Simulation summary

Calculations on an F atom (bonded to C, and to Hf of the surface) of intact adsorbed CHF3 on bare m-HfO2(-111) surface (adsorbed at an areal density of 0.76/nm²) with PBEsol ΔSCF on r2SCAN+rVV10 geometries (remark: not checked against measurements) yield a core-level F 1s binding-energy shift (relative to F bonded to C in gaseous CHF3) of -0.82 eV. Calculations on an Y–Cl defect pair (Y_Zr–Cl_O) in m-ZrO2 (charge +1, spin 1/2, on the O site with 3 Zr at a mean 2.09 Å, about C1 symmetry, nucleus: O with 3 Zr at 2.04 to 2.18 Å, 2.65 Å from the atom with the most spin) with HSE06 (remark: this charge is never the stable one) yield an isotropic ¹⁷O hyperfine coupling a of -8.52 MHz, an axial ¹⁷O hyperfine coupling b (A∥ = a + 2b) of -8.18 MHz, a quadrupole coupling eQVzz/h of ¹⁷O of -0.87 MHz, a field-gradient asymmetry η of 0.53, a net spin on the atom (in its Voronoi cell) of 0.046 electrons and a net s spin on the atom (in its PAW sphere) of 0.001 electrons. Calculations on a C atom (in a molecule with no bond to the surface; bonded to 3 H and Si; one of 3 alike) of intact adsorbed SiMe3(OMe) on hydroxylated α-Al2O3(0001), with 15.3 bridging OH per nm² (coverage 0.73 per nm²) with r2SCAN ΔSCF on r2SCAN+rVV10 geometries (remark: its lab check passed, but had no case like this) yield a core-level C 1s binding energy (from the vacuum level of the adsorbate-free surface, calibrated to one measured line) of 289.01 eV. Calculations on the reaction F(g) → F(surface) on initially bare Si(111), with adatoms and rest atoms (2×2), after adsorbing 11.7 F per nm² (1.53 nm² cell) with HSE06//r2SCAN+rVV10 (remark: r2SCAN+rVV10 missed its lab check on metals; a rebuilt layer, which a real surface needn't reach) yield a mean reaction energy (from zero up to this coverage) of -5.36 eV. Calculations on the recoil ejection of Al from the surface of initially clean Al(111) surface with H at a coverage of 29.0 × 10¹⁴ cm⁻² (kick along the outward normal to the Al atom, which has 6 Al-H and 1 Al-Al bonds to the surface and lies 1.93 Å below the highest atom, 0.83 nm² cell at 0 K, one trajectory after a recoil of 6.317 eV) with r2SCAN molecular dynamics yield an angle of its flight from the normal (as the AlH3 comes clear) of 23 degrees, a kinetic energy of its lateral motion (as the AlH3 comes clear) of 0.02 eV, a kinetic energy of its rotation and vibration (as the AlH3 comes clear) of 0.26 eV, a kinetic energy of the slab (as the AlH3 comes clear) of 1.25 eV and a largest displacement in the slab (as the AlH3 comes clear) of 1.95 Å. With G0W0 from r2SCAN + r2SCAN relaxation energies, we obtain for Ir on Mg's site in rutile MgF2 in P42/mnm (remark: spin-orbit coupling matters here, and is left out; less sure for a partly filled d or f shell; an unsure finite-size correction; the host's gap may be too narrow; not converged with the cell's size; not checked against measurements) a transition level above valence band (+2/+1) of 3.47 eV. Calculations on Hf on Ga's site in zinc-blende GaSb in F-43m (charge +1) with r2SCAN yield a displacement of Hf from the lattice site of 0.00 Å. Calculations on O on N's site next to Ti on Al's site in wurtzite AlN in P63mc (charge -1, spin 3/2, about C1 symmetry, nucleus: N with 4 Al at 1.85 to 1.91 Å, 3.51 Å from the atom with the most spin) with HSE06 yield an isotropic ¹⁴N hyperfine coupling a of 14.4 MHz, an axial ¹⁴N hyperfine coupling b (A∥ = a + 2b) of 1.05 MHz, a quadrupole coupling eQVzz/h of ¹⁴N of -0.25 MHz, a field-gradient asymmetry η of 0.38, a net spin on the atom (in its Voronoi cell) of 0.084 electrons and a net s spin on the atom (in its PAW sphere) of 0.014 electrons.